First-principles data

With r²SCAN+rVV10, we obtain for Ag2CdSnSe2S2 (Pm) a ΔE_mix vs. Pm Ag2CdSnS4 and Pm Ag2CdSnSe4 of 9.960 meV/atom.